| formula | symmetry | method | 4p-projected electron count per Ga site in the occupied bands | gallium 4p band centre (filled states only, Fermi level at zero) [eV] |
|---|---|---|---|---|
| VNi6Ga | P4/mmm | r2SCAN meta-GGA | 2.6 | -4.43 |